Computed values

We ran the learned potential PET-MAD (on structures that it relaxed and DFT didn't) on B1 NaH (ion: H, by: vacancy) and found that its hydrogen vacancy migration energy E_m (machine-learning interatomic potential) is 0.51 eV and its E_m(V_H) for 3D percolation (MLIP) is 0.51 eV.
When cubic perovskite CaRbH₃ (ion: H, by: vacancy) is calculated with the learned potential PET-MAD (on structures that it relaxed and DFT didn't), the hydrogen vacancy migration energy E_m (machine-learning interatomic potential) is 0.38 eV and the E_m(V_H) for 3D percolation (MLIP) is 0.38 eV.